Within B3LYP-D4/C-PCM, the first intermediate in the aqueous cleavage of the In-O bond of [In(OH)3-OSi(OH)3]⁻ (a cluster model of a silicate of In) by HF2⁻ (3 further explicit waters, etchant at 1 mol/L, a path on which the metal first binds the new group; at this point: with the bond whole and a new group other than water on the metal) (remark: continuum solvation is poor at so high a charge) is found to have an angle between the new bond and the bond to the leaving group of 172 degrees.